DFT results

According to HSE06, Nb₄MnRuIr₆ in C2/m (remark: doubtful: it includes the strain energy of another functional's geometry) has a mixing energy relative to Nb₂RuIr₃ and Nb₂MnIr₃ in the Cmmm structure of 4.644 meV atom⁻¹.